Calculated properties

formula; system; method; remark; thermodynamically stable charge state at E_F = E_VBM of orthorhombic Hf0.5Zr0.5O2 [e]; equilibrium defect charge state for E_F at the orthorhombic Hf0.5Zr0.5O2 CBM [e]
H interstitial (H_i) near the interface, o-Hf0.5Zr0.5O2(100) on a-Al2O3; 1.4 Å into the orthorhombic Hf0.5Zr0.5O2 from interface 1, bonded to 1 O + 1 Zr at charge +1, bonded to 2 Hf + 1 Zr at charge -2; TASK; "one site in one model; shallow levels aren't counted"; 1; -1